Compound & Space group & Case & Method & Calculated bandgap [eV] \\
\hline
Y$_{2}$IrIn (110) & P4/mmm, no. 123 & film 12.1 angstroms in thickness & vdW-DF3-opt1 & 0.00 \\
AlZrTaO$_{6}$ (100) & P4$_{2}$nm, no. 102 & film 7.0 angstroms in thickness & PBEsol & 3.01 \\
RhPt$_{2}$Al$_{4}$ & R$\bar{3}$m, no. 166 & - & HSE06 & 0.00 \\
Rh$_{3}$Zn$_{2}$Al (010) & Cmmm, no. 65 & film 18.9 angstroms in thickness & HSE06 & 0.00 \\
M-type GdTaO$_{4}$ (110) & - & film 4.8 angstroms in thickness & PBEsol+SOC & 2.64 \\
Ba$_{3}$LaO$_{4}$ (110) & Pmn2$_{1}$, no. 31 & film 11.5 angstroms in thickness & r²SCAN & 0.00 \\
Fe$_{2}$Ir$_{3}$ (10$\bar{1}$1) & R$\bar{3}$m, no. 166 & film 4.6 angstroms in thickness & r²SCAN & 0.00 \\
KGdPdO$_{3}$ & C2/m, no. 12 & - & PBEsol & 0.55 \\